Simulation summary

formula	symmetry	method	remark	highest optical phonon frequency at Γ [cm⁻¹]
orthorhombic Mg₃Se₂Te	Imm2	HSE06	without LO-TO splitting	293